Simulation summary

Compound & Symmetry & Theory & Result \\
\hline
Laves phase Mg₂Cu₃Si & - & r²SCAN & states at the Fermi level 0.21 per eV per atom \\
Heusler Ru2MnSi & Fm-3m & r²SCAN & volume 12.7 Å³/atom \\
NaCaCeCl₆ & P3̄1c & r2SCAN+U & electrons per atom (filled shells, Ce 5d) 1.5; electrons per atom (filled shells, Ce 4f) 1.2; band centre from the valence band top (filled shells, Ce 4f) -0.22 eV; electrons per atom (filled shells, Cl 3p) 5.6; band centre from the valence band top (filled shells, Cl 3p) -2.99 eV \\
LaFeSi & P4/nmm & r²SCAN & mean Bader charge (La) 1.20 e; mean Bader charge (Fe) -0.11 e; mean Bader charge (Si) -1.09 e \\